We ran r2SCAN-D4/SMD//B3LYP-D4 on the aqueous-phase attack of the H2PO4⁻ ion that cleaves the Si–N bond of Si(NH2)3-N(SiH3)2 (a cluster representing silicon nitride) (3 further explicit waters, etchant at 1 mol/L, associative path) (remark: this method missed its lab check; the change with temperature is unreliable; probably overstates the barrier, as another protonated group would leave first; ωB97M-V's Si-N barriers are far below those from measured etch rates) and found that its log10 of the Eyring rate constant per bond (s⁻¹) at 80 °C and 1 M etchant is 5.2 and its log10 of the Eyring rate constant per bond (s⁻¹) at 160 °C and 1 M etchant is 5.0.

When the aqueous cleavage of the Ga-O bond of Ga(OH)2(H2O)-OZn(OH)(H2O)2 (a cluster model of an oxide of In, Ga, Zn or Sn, such as IGZO or ITO) by HCl (3 further explicit waters, etchant at 1 mol/L, its parts already together, a path on which the metal first binds the new group) is calculated with LC-ωPBE-D3(BJ)/SMD//B3LYP-D4 (remark: this method missed its lab check; the change with temperature is unreliable; the metal has fewer neighbors than in many solids, so may react far more easily than its film; the metal may hold too few waters; ωB97M-V's barriers on metals are below measured ones; forms with a further bridge, which can be much lower, were left out), the log10 of the per-bond transition state theory rate in s⁻¹ at 80 °C with 1 M preformed etchant complex is 7.1.

We ran r2SCAN-D4/SMD//B3LYP-D4 on the aqueous cleavage of the B-O bond of B(OH)2-OSi(OH)3 (a cluster model of borosilicate glass) by F⁻ with NH4⁺ (3 further explicit waters, etchant at 1 mol/L, its parts already together, associative path) (remark: this method missed its lab check; the change with temperature is unreliable) and found that its log10 of the per-bond transition state theory rate in s⁻¹ at 80 °C with 1 M preformed etchant complex is 4.0.

We ran LC-ωPBE-D3(BJ)/SMD//B3LYP-D4 on HF-induced splitting of SiH2(OH)-Ge(GeH3)3 (SiGe model cluster) at its Si–Ge bond under aqueous conditions (3 further explicit waters, etchant at 1 mol/L, associative path) (remark: this method missed its lab check; the change with temperature is unreliable; ωB97M-V's barriers for Ge and SiGe are far above those from measured etch rates) and found that its log10 of the Eyring rate constant per bond (s⁻¹) at 80 °C and 1 M etchant is 0.6.